First-principles data

crystal & symmetry & system & functional & remark & electron effective mass [m0] \\
\hline
Th2SeS5 & Pm & sheet, 2 layers & r²SCAN+rVV10 & doubtful & 0.38 \\